DFT results

Calculations on Sr2Mg5In3 (space group P-4m2) with SG4 yield a mean density of states in a window of roughly ±0.4 eV centred on EF of 0.479 states/eV per atom.
With BEEF-vdW, we obtain for the point defect Ge_As in Sb4AsTe7 (space group P-3m1) (1/4 substitution) (remark: doubtful) a mean density of states in a window of roughly ±0.4 eV centred on EF of 0.332 states/eV per atom.
With BEEF-vdW, we obtain for Pd4Cu (space group Fmmm) a mean density of states in a window of roughly ±0.4 eV centred on EF of 1.527 states/eV per atom.
With r²SCAN, we obtain for the neutral point defect H_i in Zr2TiC3 (space group I4/mmm) (supercell size: 30 atoms) a mean density of states in a window of roughly ±0.4 eV centred on EF of 0.154 states/eV per atom.
Calculations on the point defect Sb_Sn (site 3 of 4) in ordered Sn0.25Ge0.6875Si0.0625 (space group P3m1) (1/12 substitution) with PBEsol yield a mean density of states in a window of roughly ±0.4 eV centred on EF of 0.212 states/eV per atom.
With r²SCAN, we obtain for a neutral Ir vacancy in IrGe2 (space group C2/m) (36-atom cell) a mean density of states in a window of roughly ±0.4 eV centred on EF of 0.319 states/eV per atom.
With r²SCAN, we obtain for the neutral point defect v_Cu in AgCu2GaS4 (space group Pmn21) (supercell size: 32 atoms) a mean density of states in a window of roughly ±0.4 eV centred on EF of 0.717 states/eV per atom.
With HSE06, we obtain for the point defect Ni_Fe in Y2FeZnC (space group P4/mmm) (1/6 substitution) a mean density of states in a window of roughly ±0.4 eV centred on EF of 0.329 states/eV per atom.
Calculations on Pd3In (space group Pm-3m) with SOGGA yield a mean density of states in a window of roughly ±0.4 eV centred on EF of 0.765 states/eV per atom.
Calculations on the point defect Pb_Ga in Pt5GaP (space group P4/mmm) (1/4 substitution) with HSE06 yield a mean density of states in a window of roughly ±0.4 eV centred on EF of 0.163 states/eV per atom.
With MS0, we obtain for the point defect Cd_Zn in LaZnIn (space group P63mc) (1/8 substitution) a mean density of states in a window of roughly ±0.4 eV centred on EF of 0.290 states/eV per atom.
With HSE06, we obtain for the neutral point defect v_Sr (8-fold site) in Sr8In2P (space group P-1) (supercell size: 33 atoms) a mean density of states in a window of roughly ±0.4 eV centred on EF of 0.676 states/eV per atom.
With r²SCAN, we obtain for Zn2VFe3O8 (space group R-3m) (remark: doubtful: the run may have ended in a false, metastable or unconverged electronic or spin state) a mean density of states in a window of roughly ±0.4 eV centred on EF of 0.408 states/eV per atom, a spin polarization near EF of -42.44 % and a maximum local spin moment of 3.920 μB.
With HISS, we obtain for NiAs-type aluminum arsenide (space group P63/mmc) a mean density of states in a window of roughly ±0.4 eV centred on EF of 0.136 states/eV per atom.
Calculations on vanadium at the Nb position in Nb4Mo5 (space group I4/mmm) (1/12 substitution) with r2SCAN+rVV10+SOC yield a mean density of states in a window of roughly ±0.4 eV centred on EF of 0.593 states/eV per atom.
Calculations on the neutral point defect v_Fe in CaFeSn3 (space group I4mm) (supercell size: 25 atoms) with PBEsol yield a mean density of states in a window of roughly ±0.4 eV centred on EF of 0.677 states/eV per atom, a spin polarization near EF of -25.41 %, a net spin magnetic moment per cell of 3.629 μB and a maximum local spin moment of 1.055 μB.